HSE06 gives YCoZnAl2 (space group I4mm) (remark: without LO-TO splitting) a highest-frequency Γ mode without LO–TO splitting of 343 cm-1. PBEsol predicts that NaSrCdBi (space group F-43m) (remark: without LO-TO splitting) has a highest-frequency Γ mode without LO–TO splitting of 138 cm-1. LDA predicts that NiAs-type STi ([11-20], [1-100] shear strain component = +4.5%) (remark: without LO-TO splitting) has a highest-frequency Γ mode without LO–TO splitting of 371 cm-1. PBEsol gives KLi2RbSe2 (space group P4mm, No. 99) (biaxially strained by +3% in the (110) plane, cell otherwise fixed) (remark: without LO-TO splitting) a highest-frequency Γ mode without LO–TO splitting of 350 cm-1. MEAM (force field) predicts that Fe3Mn (space group Pm-3m, No. 221) (remark: without LO-TO splitting) has a highest-frequency Γ mode without LO–TO splitting of 218 cm-1. r2SCAN predicts that V4SnTe8 (space group F-43m) (remark: doubtful; without LO-TO splitting) has a highest-frequency Γ mode without LO–TO splitting of 265 cm-1. r2SCAN gives Co2Cu2NiPt (space group P4/mmm, No. 123) (biaxially strained by +1% in the (001) plane, cell otherwise fixed) (remark: without LO-TO splitting) a highest-frequency Γ mode without LO–TO splitting of 262 cm-1. rVV10 predicts that Si2STeSe2 (space group Cm) (remark: without LO-TO splitting) has a highest-frequency Γ mode without LO–TO splitting of 507 cm-1.